DFT results

bare C54-TiSi2(001), B atom (bonded to 3 C, and to Si of the surface) of intact adsorbed BMe3, coverage 0.64 per nm² by r²SCAN+rVV10 (remark: the thin slab distorts; the surface is metastable, as it has a lower form; a bond of the surface opens) -> minimum B–C bond length 1.62 Å, distance from B to its farthest bonded C neighbor 1.64 Å, B–Si bond length to the surface 2.15 Å, height above the topmost non-hydrogen atom of the adsorbate-free surface 1.9 Å